Calculated properties

NaCaPt2P2 (Pmc2_1, #26) was studied in r2SCAN meta-GGA, where its formation energy per atom equals -0.99 eV per atom.

BaMg2V2O8 (R-3) was studied in r2SCAN meta-GGA, where its shear modulus μ equals 47.3 GPa, its Young's modulus E equals 117 GPa, its Poisson's coefficient ν equals 0.24, its D_calc equals 4.15 g cm⁻³, its bulk modulus equals 64.3 GPa and its universal anisotropy factor A_U equals 0.96.

BaSI (C2/m) was studied in r2SCAN+rVV10, where its calculated band gap equals 1.46 eV.

Within r2SCAN meta-GGA, LaScPt2Zn (I-4m2, #119) is found to have an average partial charge on lanthanum by Bader partitioning of 1.61 e, an average partial charge on scandium by Bader partitioning of 1.58 e, an average partial charge on platinum by Bader partitioning of -1.61 e and an average partial charge on zinc by Bader partitioning of 0.04 e.

Within r2SCAN meta-GGA, Sc3Co2NiSn3 (P-62m, #189) is found to have a scandium electric field gradient (V_zz) of 1.80 ×10²¹ V/m², an EFG asymmetry parameter η at the Sc site of 0.18, an unsigned quadrupole coupling constant (QCC) of Sc of 9.57 MHz, a maximum scandium nuclear quadrupole resonance (NQR) frequency of 2.04 MHz, a cobalt electric field gradient (V_zz) of 8.34 ×10²¹ V/m² and an EFG asymmetry parameter η at the Co site of 0.00.

LaY2Ni2B2N3 (I4/mmm, #139) was studied in r2SCAN meta-GGA, where its interband imaginary permittivity ε″ at 3 eV equals 8.3 and its interband imaginary permittivity ε″ at 5 eV equals 5.2.

YbPt4Hg (F-43m, #216) was studied in r2SCAN meta-GGA, where its partial DOS of Yb 5d states at E_F per eV and Yb atom equals 0.20, its partial DOS of Yb 4f states at E_F per eV and Yb atom equals 4.30, its partial DOS of Pt 5d states at E_F per eV and Pt atom equals 0.39 and its partial DOS of Hg 5d states at E_F per eV and Hg atom equals 0.011.

Within r2SCAN+rVV10, C10H16Ag2Br4N4 (P21/c) is found to have a B/G of 2.92, a v_l of 2.92 km s⁻¹, a transverse sound velocity of 1.41 km s⁻¹, an average sound speed v_avg of 1.59 km s⁻¹, a Debye temperature θ_D of 206 K and a minimum lattice contribution to the thermal conductivity of 0.61 W/m·K.

Within r2SCAN meta-GGA, YAuGa3 (I4mm, #107) is found to have an elastic modulus c11 of 131 GPa, an elastic modulus c12 of 78.3 GPa, an elastic modulus c13 of 74.7 GPa, an elastic modulus c33 of 168 GPa, an elastic modulus c44 of 43.0 GPa and an elastic modulus c66 of 48.8 GPa.

FrSeO2F (P2_1/m, #11) was studied in r2SCAN meta-GGA, where its m_h at 19° to [001] equals 3.6 m_e, its hole eff. mass (19° from bc-plane normal) equals 5.8 m_e and its hole effective mass along b equals 9.0 m_e.

Within r2SCAN shifted to the HSE06 gap, FrPt(SO4)2 (P-1, #2) is found to have a refractive index at 589 nm for light polarized at 51° to b of 1.86, a refractive index at 589 nm for light polarized at 30° to a of 2.66 and a n at 589 nm along the indicatrix axis 15° from the crystallographic c axis of 2.39.

L12 FePt3 was studied in r2SCAN meta-GGA, where its iron electric field gradient (V_zz) equals 1.19 ×10²¹ V/m² and its EFG asymmetry parameter η at the Fe site equals 0.00.

Within r2SCAN meta-GGA, Ba4AgO (Cmcm) is found to have an elastic modulus c44 of 9.2 GPa, an elastic modulus c55 of 7.7 GPa and an elastic modulus c66 of 3.6 GPa.

Within r2SCAN meta-GGA, TbPdGa2 (Cmcm, #63) is found to have a formation energy per atom of -0.86 eV per atom.

Ba3Zn2Ga2 (C2/m, #12) was studied in r2SCAN meta-GGA, where its elastic modulus c11 equals 42.3 GPa, its elastic modulus c12 equals 19.9 GPa, its elastic modulus c13 equals 22.7 GPa, its elastic modulus c22 equals 43.0 GPa, its elastic modulus c23 equals 8.3 GPa and its elastic modulus c33 equals 44.8 GPa.

Within r2SCAN+rVV10, C10H8N6O4Tl2 (P2_1/c, #14) is found to have a number of 6s electrons per thallium atom in filled states of 1.9, a centre of gravity of the occupied Tl 6s states with respect to the top of the valence band of -3.23 eV, a number of 6p electrons per thallium atom in filled states of 0.5, a centre of gravity of the occupied Tl 6p states with respect to the top of the valence band of -4.14 eV, a number of 2p electrons per carbon atom in filled states of 2.4 and a centre of gravity of the occupied C 2p states with respect to the top of the valence band of -5.74 eV.

Within r2SCAN+rVV10, AmIF (P4/nmm, #129) is found to have a hole effective mass m_h* in the (001) plane of 34 m_e.

Within r2SCAN+rVV10, SnGeSe2 (Pmc2_1, #26) is found to have a hole effective mass along b of 0.45 m_e, a hole effective mass along a of 0.53 m_e and a m_h* along c of 0.65 m_e.

Within r2SCAN meta-GGA, Ag2PbSnCl6 (R3, #146) is found to have a non-SOC r2SCAN band gap of 3.38 eV.

Within r2SCAN meta-GGA, Ba3Nb4O12 (Im-3m, #229) is found to have a color coordinate L* of 22, a CIELAB red-green coordinate a* of -5, a CIELAB b* (+ yellow, − blue) of -23 and a CIELAB chroma of 23.

YCo2Sb2 (P4/nmm, #129) was studied in r2SCAN meta-GGA, where its electronic density of states at the Fermi level N(E_F) equals 0.52 per eV per atom.

PaBr3 (P-1, #2) was studied in r2SCAN+rVV10, where its in-plane hole mass equals 2.8 m_e, its density of states effective mass of holes equals 7.3 m_e, its effective density of states in the valence band at 300 K equals 4.9e+20 per cm³ and its ΔE to next VB (same spin) equals 0.21 eV.

Within r2SCAN meta-GGA, Ba2ScRuO6 (Fm-3m, #225) is found to have a net magnetization of 0.00 μB/atom.

YCu2AlGe (I4mm, #107) was studied in r2SCAN meta-GGA, where its number of 4s electrons per germanium atom in filled states equals 1.4, its E_F-referenced center of mass of the occupied Ge 4s partial DOS equals -9.16 eV, its number of 4p electrons per germanium atom in filled states equals 3.3 and its E_F-referenced center of mass of the occupied Ge 4p partial DOS equals -3.19 eV.

Within r2SCAN+rVV10, C12H12CdI2N2 (C2/c) is found to have a calculated band gap of 2.40 eV.

Within r2SCAN meta-GGA, La2Cu2Au3 (Cmcm, #63) is found to have a N(E_F) including spin-orbit coupling of 0.53 per eV per atom.

PdAgAuAl (P4mm) was studied in r2SCAN meta-GGA, where its compression modulus equals 137 GPa.

Within r2SCAN+rVV10, C4H4O4Pb (P2_1/c, #14) is found to have a m_e*[010] of 0.68 m_e, an electron effective mass along a direction 3° from [001] of 2.2 m_e and an electron effective mass at 3° from the normal to the bc plane of 29 m_e.

Sr3Fe2SnO9 (P-3m1) was studied in HSE06 hybrid DFT, where its calculated band gap equals 0.00 eV.

Within r2SCAN+rVV10, Ag3SeAt (P21) is found to have a number of 4d electrons per silver atom in filled states of 9.9, a centre of gravity of the occupied Ag 4d states with respect to the top of the valence band of -3.93 eV, a number of 4p electrons per selenium atom in filled states of 4.8, a centre of gravity of the occupied Se 4p states with respect to the top of the valence band of -3.04 eV, a number of 6p electrons per astatine atom in filled states of 5.4 and a centre of gravity of the occupied At 6p states with respect to the top of the valence band of -2.75 eV.

Within r2SCAN meta-GGA, MgCo2Ga (P4/mmm, #123) is found to have a formation energy per atom of 0.01 eV per atom.

C10H21NO3 (P21) was studied in r2SCAN+rVV10, where its m_e*[010] equals 1.6 m_e, its electron effective mass m_e* at 9° to [101] equals 1.9 m_e and its electron effective mass m_e* at 10° to [10−1] equals 4.0 m_e.